anticotunnite Na2S, compare: structure by RPBE against the same structure -> energy in RPBE above the lower structure in its try's report 47 meV per atom